- SrWON₂ (space group Cc, No. 9): rev-vdW-DF2 atomic volume 12.9 Å3/atom
- Al₆As₄O₁₅ (space group C222₁, No. 20): r²SCAN ΔH_f -2.47 eV atom⁻¹